- α-cristobalite SiO2(101) with a single-silanol surface concentration of 4.9 × 10¹⁴ cm⁻², reaction O-W(NtBu)2(NMe2)* → O-WH(NtBu)2* + MeN=CH2 (β-hydride elimination; following O-H* + W(NtBu)2(NMe2)2 → O-W(NtBu)2(NMe2)* + HNMe2; the grafted W is bonded to one O of the surface), 1.63 nm² supercell: HSE06-D3(BJ)//r²SCAN+rVV10 position of the reacted slab's lowest empty electronic state relative to E_vac after release of any product gas -2.04 eV
- β-Si3N4(0001) with 6.0 NH2 and 6.0 NH per nm², reaction N-H* + Ge(OEt)4 → N-Ge(OEt)3* + EtOH (first ligand exchange), 1.50 nm² cell: HSE06-D3(BJ)//r²SCAN+rVV10 position of the reacted slab's lowest empty electronic state relative to E_vac after release of any product gas -0.71 eV
- OH/H-terminated Si0.5Ge0.5(100) (OH on Si and H on Ge in each dimer, alternating sides of the row), etch step (*Ge)2(*GeH)Si(OH) + H2O(g) + H2O(g) → (*Ge)(*GeH)Si(OH)2 + *GeH + H2O(g) (H2O breaking the Si-Ge back bond, with a second H2O as the proton's relay), fourfold-coordinated Si, initially 1.66 Å from O and 2.39/2.39/2.46 Å from its Ge neighbors, 2.39 Å bond dissociates, 1.22 nm² simulation cell: HSE06-D3(BJ)//r²SCAN+rVV10 (remark: its k-points omit Γ, so the gap may be too wide; one random arrangement of the alloy) position of the slab's lowest empty electronic level after the step and loss of any gaseous product (vacuum level set to zero) -2.88 eV
- amorphous InGaZnO4 with 6.9 OH per nm², reaction O-H* + ZnMe2 → O-ZnMe* + CH4 (first ligand exchange), 1.16 nm² cell: HSE06-D3(BJ)//r²SCAN+rVV10 (remark: one patch of a glass that a learned potential made) position of the reacted slab's lowest empty electronic state relative to E_vac after release of any product gas -3.67 eV
- H-Ge(111) surface with each top Ge atom singly terminated, etch step (*Ge)SiHCl2 + H2O(g) → *GeH + SiHCl2(OH)(g) (H2O breaking the last Si-Ge back bond), 1.25 nm² surface cell: HSE06-D3(BJ)//r²SCAN+rVV10 (remark: its k-points omit Γ, so the gap may be too wide) position of the slab's lowest empty electronic level after the step and loss of any gaseous product (vacuum level set to zero) -3.05 eV
- bare bixbyite Y2O3(111), etch step *Y + *OH + HF(g) → *Y-F + H2O(g) (HF turning OH into H2O; once the site has reacted with 1 HF), 1.94 nm² cell: HSE06-D3(BJ)//r²SCAN+rVV10 position of the slab's lowest empty electronic level after the step and loss of any gaseous product (vacuum level set to zero) -2.02 eV
- H-Si(110) surface with each top Si atom singly terminated, etch step (*Si)(*SiH)Si(OH)2 + H2O(g) + H2O(g) → (*Si)Si(OH)3 + *SiH2 + H2O(g) (H2O breaking the Si-Si chain bond, with a second H2O as the proton's relay; once the site has reacted with 1 H2O), 1.25 nm² surface cell: r²SCAN+rVV10 (remark: its k-points omit Γ, so the gap may be too wide) position of the slab's lowest empty electronic level after the step and loss of any gaseous product (vacuum level set to zero) -2.95 eV